Simulation summary

Hg1 S2 Zr1 in R-3m, No. 166, neutral Hg vacancy, 28-atom cell / DFT (PBEsol) / mean outward displacement of first-shell atoms from the defect site: 0.108 Å / displacement d_max of the most displaced host atom: 0.215 Å